Ba₂CaNSb (#123); PBE; density: 4.910 g/cm³; mean distance to the nearest neighbour: 2.842 Å; mean distance from Ca to its 2 nearest neighbours: 2.470 Å; mean distance from Ba to its 2 nearest neighbours: 2.777 Å